Task: estimate the r2SCAN result for a (100)-oriented ScPt2Si2 surface in P4/nmm, no. 129 (5.8 Å thick film).
Answer: average nearest-neighbour interatomic distance 2.472 Å, distance between the top and bottom atomic planes of the slab 4.468 Å and shortest interatomic distance 2.341 Å

Q: What does PBEsol give for a (10-11)-oriented hcp elemental tin surface in P6_3/mmc, no. 194 (10.2 Å thick film)?
A: The average nearest-neighbour interatomic distance is 3.192 Å, the distance between the top and bottom atomic planes of the slab is 7.894 Å and the shortest interatomic distance is 3.171 Å.

Q: What does HSE06 give for a (100)-oriented MgPb4S4Se surface in C2/m, no. 12 (11.8 Å thick film)?
A: The average nearest-neighbour interatomic distance is 2.650 Å, the distance between the top and bottom atomic planes of the slab is 10.14 Å and the shortest interatomic distance is 2.443 Å.

Task: estimate the HSE06 result for a (010)-oriented Zr2N2O surface in C2/m, no. 12 (6.4 Å thick film).
Answer: average nearest-neighbour interatomic distance 2.056 Å, distance between the top and bottom atomic planes of the slab 4.750 Å and shortest interatomic distance 2.004 Å

Q: What does r2SCAN give for a (010)-oriented La8AgCu2 surface in C2/m, no. 12 (7.7 Å thick film)?
A: The average nearest-neighbour interatomic distance is 2.939 Å, the distance between the top and bottom atomic planes of the slab is 5.997 Å and the shortest interatomic distance is 2.797 Å.

Task: estimate the r2SCAN result for a (001)-oriented Nb2NiGe2 surface in C2/m, no. 12 (8.2 Å thick film).
Answer: average nearest-neighbour interatomic distance 2.466 Å, distance between the top and bottom atomic planes of the slab 6.771 Å and shortest interatomic distance 2.297 Å

Q: What does r2SCAN give for a (110)-oriented BaSc4Al5 surface in P4/mmm, no. 123 (9.8 Å thick film)?
A: The average nearest-neighbour interatomic distance is 2.963 Å, the distance between the top and bottom atomic planes of the slab is 8.864 Å and the shortest interatomic distance is 2.876 Å.

Task: estimate the r2SCAN result for a (100)-oriented ScRhAu2 surface in I-4m2, no. 119 (6.1 Å thick film).
Answer: average nearest-neighbour interatomic distance 2.784 Å, distance between the top and bottom atomic planes of the slab 4.243 Å and shortest interatomic distance 2.727 Å

Task: estimate the r2SCAN result for a (11-20)-oriented Ti3VCN3 surface in R3m, no. 160 (4.4 Å thick film).
Answer: average nearest-neighbour interatomic distance 2.009 Å, distance between the top and bottom atomic planes of the slab 3.051 Å and shortest interatomic distance 1.943 Å

Q: What does PBEsol give for the (100) surface of CrP in I41md (9.0 Å film) (remark: doubtful)?
A: The average nearest-neighbour interatomic distance is 2.285 Å, the distance between the top and bottom atomic planes of the slab is 7.775 Å and the shortest interatomic distance is 2.252 Å.

Task: estimate the r2SCAN result for the (110) surface of Hf2Ru in P4/mmm (4.5 Å film).
Answer: average nearest-neighbour interatomic distance 2.646 Å, distance between the top and bottom atomic planes of the slab 2.254 Å and shortest interatomic distance 2.561 Å

Q: What does r2SCAN give for a (11-20)-oriented MgCdZn3Te5 surface in R3m, no. 160 (4.4 Å thick film)?
A: The average nearest-neighbour interatomic distance is 2.607 Å, the distance between the top and bottom atomic planes of the slab is 2.981 Å and the shortest interatomic distance is 2.566 Å.

Task: estimate the r2SCAN result for a (001)-oriented Ti5NbIr6 surface in Immm, no. 71 (12.2 Å thick film).
Answer: average nearest-neighbour interatomic distance 2.613 Å, distance between the top and bottom atomic planes of the slab 10.62 Å and shortest interatomic distance 2.496 Å

Q: What does r2SCAN give for a (001)-oriented MgAgF4 surface in P2_1/c, no. 14 (5.4 Å thick film)?
A: The average nearest-neighbour interatomic distance is 1.948 Å, the distance between the top and bottom atomic planes of the slab is 4.385 Å and the shortest interatomic distance is 1.902 Å.

Task: estimate the r2SCAN result for a (110)-oriented TaRuFeAl surface in F-43m, no. 216 (8.5 Å thick film).
Answer: average nearest-neighbour interatomic distance 2.549 Å, distance between the top and bottom atomic planes of the slab 6.601 Å and shortest interatomic distance 2.509 Å

Q: What does PBEsol give for a (110)-oriented MgNiN surface in P4/mmm, no. 123 (6.6 Å thick film)?
A: The average nearest-neighbour interatomic distance is 1.901 Å, the distance between the top and bottom atomic planes of the slab is 4.588 Å and the shortest interatomic distance is 1.770 Å.